Simulation summary

DFT-LDA predicts that a neutral Ir vacancy (site 1 of 2) in Ti6Ir7Al16 (space group Fm-3m) (29-atom cell, from the pure elements) (remark: doubtful: it includes the strain energy of another functional's geometry) has a formation energy of 3.02 eV.
HSE predicts that a neutral Ag-on-Pt antisite (4-fold site) in Sr2Pt3AgSn4 (space group P-4m2) (30-atom cell, from the pure elements) (remark: doubtful: it includes the strain energy of another functional's geometry) has a formation energy of 1.01 eV.
r²SCAN+SOC predicts that a neutral Pt-on-Cu antisite in Nb5Pt4Cu (space group P4/mmm) (40-atom cell, from the pure elements) has a formation energy of -1.68 eV.
r²SCAN predicts that a neutral Nb vacancy (13-fold site) in Nb5S2 (space group P-1) (28-atom cell, Nb-rich) has a formation energy of 1.38 eV.
GGA-PBEsol predicts that neutral Mo(Co) in Mo-Co-Pt compound Mo₆CoPt (space group P4/mmm, no. 123) (32-atom cell, from the pure elements) has a formation energy of 1.25 eV.
HSE predicts that neutral V(Ca) in Ca-Mg-In compound CaMgIn (space group Pnma, no. 62) (24-atom cell, from the pure elements) (remark: doubtful: it includes the strain energy of another functional's geometry) has a formation energy of 2.31 eV.
SevenNet-l3i5 (machine-learned potential) gives neutral V(Sr) (22-fold site) in ScSr₂O₃F (space group P4/nmm, no. 129) (28-atom cell, from the pure elements) a formation energy of 7.93 eV.
PET-OMAD-S (machine-learned potential) predicts that a neutral Te-on-Se antisite (site 2 of 2) in Cd4SSe2Te (space group Pma2) (32-atom cell, from the pure elements) has a formation energy of 0.44 eV.
MACE-MPA-0 (machine-learned potential) predicts that a neutral B vacancy in Rh2ZnB (space group P21/m) (32-atom cell, from the pure elements) has a formation energy of 1.63 eV.
r²SCAN gives a neutral C interstitial in Ir7Ga (space group Fm-3m) (32-atom cell, Ga-rich) (remark: doubtful) a formation energy of 2.54 eV.
GGA-PBEsol gives neutral V(Co) (next to 4 Al, 4 Co, 3 Ni and 1 Pt) in Co-Pt-Ni-Al compound Co₆PtNi₂Al₃ (space group C2/m, no. 12) (24-atom cell, from the pure elements) a formation energy of 1.27 eV.
MACE-MPA-0 (machine-learned potential) gives a neutral Te vacancy (site 2 of 8) in Bi4Sb2SeTe8 (space group P3m1) (45-atom cell, from the pure elements) (remark: doubtful: it includes the strain energy of another functional's geometry) a formation energy of 1.69 eV.
PET-OMat-S (machine-learned potential) predicts that neutral Al(Ru) in Hf-Ru-Al compound Hf₂RuAl₃ (space group R3̄m, no. 166) (24-atom cell, from the pure elements) has a formation energy of 0.65 eV.
r²SCAN+D3(BJ) predicts that a neutral O vacancy (6-fold site) in SrTcO3 (space group Imma) (30-atom cell, from the pure elements) has a formation energy of 4.50 eV.
GAM predicts that neutral v(Li) (next to 4 Li, 4 N and 2 V) in alpha-VLi₇N₄ (48-atom cell, from the pure elements) (remark: doubtful: it includes the strain energy of another functional's geometry) has a formation energy of 1.40 eV.
PET-MAD-S 1.6 (machine-learned potential) predicts that neutral Hᵢ in Sr₂InAs₂ (strontium indium arsenide) (space group Cc, no. 9) (30-atom cell, from the pure elements) has a formation energy of -0.68 eV.
r²SCAN gives neutral V(Be) in BeSrAsH (space group P4/nmm, no. 129) (32-atom cell, from the pure elements) (remark: doubtful) a formation energy of 1.78 eV.
r²SCAN+D4 gives neutral In(Al) (site 2 of 5) in Al₅In₂As₅Sb₂ (space group Cm, no. 8) (42-atom cell, from the pure elements) (remark: doubtful: it includes the strain energy of another functional's geometry) a formation energy of 0.40 eV.
r²SCAN-L predicts that neutral S(C) (next to 3 Hf and 3 Zr) in ZrHf₃C₂S₂ (space group P3m1, no. 156) (32-atom cell, from the pure elements) (remark: doubtful: it includes the strain energy of another functional's geometry) has a formation energy of 0.90 eV.
GGA-PBEsol predicts that a neutral Rh-on-Ru antisite (site 11 of 11) in Ru15Rh (space group Amm2) (48-atom cell, Ru-rich) has a formation energy of 0.09 eV.
PET-OMat-S (machine-learned potential) predicts that a neutral Ga vacancy (next to 8 Ga and 4 Hf) in Hf2MoGa5 (space group I4/mmm) (32-atom cell, from the pure elements) has a formation energy of 0.58 eV.
r²SCAN gives neutral V(Ba) in Ba-Cu-Sn compound BaCuSn (space group P6̄m2, no. 187) (24-atom cell, from the pure elements) a formation energy of 3.70 eV.
r²SCAN gives a neutral Cu interstitial in Mg2ZnN2 (space group C2/m) (40-atom cell, from the pure elements) a formation energy of 2.09 eV.
r²SCAN+D4 predicts that neutral Cuᵢ in In₆PAs₅ (space group R3, no. 146) (24-atom cell, from the pure elements) has a formation energy of 1.89 eV.
TPSS predicts that a neutral S-on-Sn antisite (site 2 of 2) in TiSnS4 (space group P3m1) (36-atom cell, from the pure elements) (remark: doubtful: it includes the strain energy of another functional's geometry) has a formation energy of 2.96 eV.
r²SCAN predicts that neutral Siᵢ in In₂SiO₅ (space group P1̄, no. 2) (32-atom cell, from the pure elements) has a formation energy of 3.36 eV.
PET-OMat-S (machine-learned potential) gives neutral Co(Ir) (site 1 of 2) in Al₂CuCoIr₂Ti₂ (space group P4̄m2, no. 115) (32-atom cell, from the pure elements) a formation energy of 0.92 eV.
r²SCAN+rVV10 predicts that neutral V(N) (site 1 of 3) in Sr₂CaWN₄ (strontium calcium tungsten nitride) (space group Pmn2₁, no. 31) (32-atom cell, from the pure elements) (remark: doubtful: it includes the strain energy of another functional's geometry) has a formation energy of 3.34 eV.
DFT-LDA gives a neutral Mo-on-Al antisite (next to 4 Al, 2 Mo and 6 Ti) in Ti4MoAl3 (space group Cm) (32-atom cell, from the pure elements) (remark: doubtful: it includes the strain energy of another functional's geometry) a formation energy of 0.88 eV.
r²SCAN+D4 predicts that neutral V(Hg) in CsNaHgTe₂ (cesium sodium mercury telluride) (space group C2/m, no. 12) (30-atom cell, from the pure elements) (remark: doubtful: it includes the strain energy of another functional's geometry) has a formation energy of 2.13 eV.
GGA-PBEsol gives neutral V(O) (3-fold site) in InAsO₄ (space group Cmcm, no. 63) (36-atom cell, from the pure elements) a formation energy of 2.96 eV.
PET-MAD-S 1.6 (machine-learned potential) gives neutral V(Ga) (next to 2 Ga) in Sr-Pd-Ga compound Sr₃PdGa₃ (space group P1̄, no. 2) (28-atom cell, from the pure elements) a formation energy of 1.37 eV.